Simulation summary

Within r2SCAN+U, SnV5(PO4)6 (P1) is found to have a free-carrier plasma frequency of 0.22 eV, an rms electron group velocity at EF of 0.31 ×10⁵ m/s, a ρλ of 350 ×10⁻¹⁶ Ω m², a minimum plasma frequency of 0.08 eV, a maximum plasma energy ħω_p of 0.32 eV and a ρλ along the most favorable axis of 178 ×10⁻¹⁶ Ω m².

CePd6Bi (P4/mmm) was studied in r2SCAN meta-GGA, where its Bi 6s electron count per atom (filled states) equals 1.7, its band center ε_6s − EF of occupied Bi states equals -11.42 eV, its Bi 6p electron count per atom (filled states) equals 3.1 and its band center ε_6p − EF of occupied Bi states equals -4.36 eV.